Computed values

Within MACE-MPA-0 (machine-learned potential), NaBa3SrTa3O12 in R-3m is found to have a frequency of the highest optical mode at Γ in the computed cell of 785.2 cm-1. Within HSE, a neutral Sr vacancy (11-fold site) in Sr2Mg2Sb3 in P-1 (28-atom cell, from the pure elements) (remark: doubtful: it includes the strain energy of another functional's geometry) is found to have a defect formation enthalpy ΔHf of 4.35 eV. Within HISS, W_Nb in MgNb2Ir2 in P4/mbm (1 in 12) is found to have a N(E) within ~0.4 eV of EF of 0.388 states/eV per atom. Ti substituting for Zn in ZnAl2O4 spinel in Fd-3m (1 in 8) was studied in r²SCAN, where its total magnetization of the cell equals 1.986 μB. a Cs2AgGaCl6(110) slab in Fm-3m (10.8 Å film) was studied in PET-MAD-S 1.6 (machine-learned potential), where its γ_surf equals 0.22 J m-2. Ga substituting for In (site 3 of 6) in In6AsSb5 in P1 (1 in 18) was studied in r²SCAN, where its cell parameter a equals 4.562 Å, its cell parameter along the b axis equals 9.142 Å, its c-axis lattice parameter equals 10.23 Å, its average distance from the impurity site to the 4 nearest atoms equals 2.670 Å and its change in average atomic volume equals -1.089 %. Within r²SCAN, neutral Rh_La in La2Rh3Al in R-3m (24-atom cell) is found to have a N(E) within ~0.4 eV of EF of 0.474 states/eV per atom. Within HSE, Ta_W in ZrW4O12 in I4/mmm (1 in 8) is found to have a N(E) within ~0.4 eV of EF of 0.165 states/eV per atom. CoPt4Ni4 in I4/mmm was studied in r²SCAN+rVV10, where its N(E) within ~0.2 eV of EF equals 0.989 states/eV per atom, its degree of spin polarisation around EF equals -63.85 % and its highest spin moment of any atom equals 2.148 μB. P substituting for As (next to 1 Ga and 3 In) in In2GaAlAs4 in Pm (1 in 16) was studied in DD-r²SCANH, where its theoretical largest energy gap near the Fermi level equals 1.049 eV and its theoretical energy of the lowest unoccupied state relative to the highest occupied state equals 1.049 eV. a ScZrRuFe(110) slab in F-43m (4.5 Å film) was studied in GGA-PBEsol, where its vacuum work function equals 3.68 eV. Pt_Y in B1 YN (1 in 16) was studied in GGA-PBEsol (remark: doubtful), where its total magnetization of the cell equals 0.407 μB and its highest spin moment of any atom equals 0.201 μB. Within vdW-DF-C09, Pd4Pt4Si in Cm is found to have a N(E) within ~0.4 eV of EF of 0.970 states/eV per atom. Within rVV10, a freestanding sheet of W2Mo3S6Se4 in Cm (1 layer) is found to have a theoretical lowest direct bandgap of 1.524 eV. Pd_V in InVO4-III (1 in 6) was studied in GGA-PBEsol, where its ΔE_sub equals 10.85 eV. Within r²SCAN, Be_Ga in InGa2As2Sb in I-4m2 (1 in 10) is found to have a cell parameter a of 4.179 Å, a c-axis lattice parameter of 17.94 Å, an average distance from the impurity site to the 4 nearest atoms of 2.386 Å and a change in average atomic volume of -1.885 %.